Crystal & Symmetry & Case & Functional & Remark & Surface energy [J/m²] \\
\hline
(010) In$_4$La$_3$Mg$_2$ surface & C2/m & d$_{slab}$ = 5.0 Å & SG4 & doubtful: it includes the strain energy of another functional's geometry & 0.99 \\
Mg2NiAg & P4/mmm & (110) surface, 6.5 Å film & HSE06 & doubtful: it includes the strain energy of another functional's geometry & 1.05 \\
IrNiSn4 & P4/mmm & (101) surface, 14.5 Å film & BEEF-vdW & doubtful: it includes the strain energy of another functional's geometry & 0.58 \\
(10-10) Zn$_2$BeSTe$_2$ surface & P6$_3$mc & d$_{slab}$ = 3.5 Å & r²SCAN & - & 0.23 \\
Co2Pt4Ni3 & C2/m & (100) surface, 12.2 Å film & PBEsol & - & 2.41 \\
(001) Al$_2$Zn$_2$Au$_5$ surface & C2/m & d$_{slab}$ = 10.4 Å & HSE06 & doubtful: it includes the strain energy of another functional's geometry & 0.65 \\
Mn2Pd3 & I4/mmm & (001) surface, 15.5 Å film & PBEsol+SOC & not the ground state; doubtful: it includes the strain energy of another functional's geometry & 1.63 \\
(11-20) ordered Mg$_{0.5}$Cd$_{0.25}$Zn$_{0.25}$Se surface & P3m1 & d$_{slab}$ = 4.2 Å & HSE06 & - & 0.31 \\
(100) ZnCuPt$_2$ surface & I4/mmm & d$_{slab}$ = 4.0 Å & HSE06 & doubtful: it includes the strain energy of another functional's geometry & 1.82 \\
(100) Rh$_2$TaMg surface & I4/mmm & d$_{slab}$ = 4.2 Å & PBEsol & - & 1.92 \\
(10-10) Zn$_3$Co$_2$Hf$_3$ surface & P-62m & d$_{slab}$ = 5.8 Å & r²SCAN & - & 2.33 \\
(010) BiLaO$_3$ surface & P2$_1$/c & d$_{slab}$ = 12.7 Å & PBEsol & doubtful: the cells may differ in a second way, such as a distortion that only some of them made, so their differences needn't come from the stated change & 0.46 \\
(110) Zn$_3$Cu$_2$Ag surface & P4/mmm & d$_{slab}$ = 4.0 Å & HSE06 & doubtful: it includes the strain energy of another functional's geometry & 1.06 \\
KRhSe2 & P-3m1 & (10-10) surface, 9.9 Å film & r²SCAN+rVV10 & - & 0.68 \\
PtNi8 & I4/mmm & (110) surface, 10.6 Å film & r²SCAN & - & 2.58 \\
(10-10) ReO$_3$ surface & P6/mmm & d$_{slab}$ = 9.3 Å & PBEsol & - & 1.13 \\
(10-11) CoIr surface & P-3m1 & d$_{slab}$ = 8.8 Å & PET-OMat-S (machine-learned potential) & - & 2.68 \\
(10-10) La$_2$Mg$_6$Ge$_3$ surface & P-62m & d$_{slab}$ = 7.1 Å & TM & doubtful: it includes the strain energy of another functional's geometry & 1.07 \\
(100) Rh$_2$CaGe$_2$ surface & I4/mmm & d$_{slab}$ = 8.2 Å & MACE-MPA-0 (machine-learned potential) & - & 1.28 \\
(11-20) InNb$_4$C$_2$Se surface & P-6m2 & d$_{slab}$ = 4.8 Å & r²SCAN & - & 1.95 \\
(001) fcc Rh surface & - & d$_{slab}$ = 5.7 Å & CHGNet 0.3.0 (machine-learned potential) & - & 1.82 \\
SrCaCu2P2 & P-3m1 & (11-20) surface, 6.0 Å film & r²SCAN & - & 1.16 \\
(001) Ga$_2$Ni$_8$Sb surface & C2/m & d$_{slab}$ = 16.4 Å & r²SCAN & - & 2.09 \\
(100) IrSi surface & P2$_1$/c & d$_{slab}$ = 12.6 Å & r²SCAN & - & 1.76 \\